First-principles data

Crystal	Symmetry	Case	Theory	Remark	Result
NiAl	Pm-3m	step along [011] on the Al-ended (100) surface, unreconstructed, one layer high, from the vicinal (5 -1 1) surface with terraces 10.1 Å wide, lowest-energy edge termination in PBEsol at midway chemical potentials, whose least coordinated atom is Al with 7 neighbours, with 1 fewer Al atom per period than the crystal and its terraces would have	r2SCAN+rVV10 on rescaled PBEsol geometries	this method missed its lab check	step formation energy per period (chemical potentials midway between the pure elements' limits) 453 meV; step formation energy per length (chemical potentials midway between the pure elements' limits) 112.2 meV/Å; step formation energy per period (Ni-rich, at pure Ni's chemical potential) -236 meV; step formation energy per period (Al-rich, at pure Al's chemical potential) 1142 meV
RuAl	Pm-3m	step along [1-11] on the (110) surface, unreconstructed, one layer high, from the vicinal (6 5 -1) surface with terraces 13.4 Å wide	PBEsol	the same calculation in r2SCAN+rVV10 missed its lab check	step formation energy per period 818 meV; step formation energy per length 158.6 meV/Å